Computed values

With r2SCAN+rVV10, we obtain for a-(SiO₂)₀.₈₆₄(Al₂O₃)₀.₁₃₆ (remark: a learned potential made the glass; the cells have voids) a harmonic heat capacity (100 K) of 0.266 J/(g K), a harmonic heat capacity (150 K) of 0.419 J/(g K), a harmonic heat capacity (200 K) of 0.549 J/(g K), a harmonic heat capacity (250 K) of 0.657 J/(g K), a harmonic heat capacity (300 K) of 0.748 J/(g K) and a harmonic heat capacity (400 K) of 0.886 J/(g K). With r2SCAN+rVV10, we obtain for a-(Ta₂O₅)₀.₄₂₆(Ga₂O₃)₀.₂₁₃(TiO₂)₀.₃₆₁ (remark: a learned potential made the glass) a harmonic heat capacity (500 K) of 0.438 J/(g K) and a harmonic heat capacity (600 K) of 0.454 J/(g K).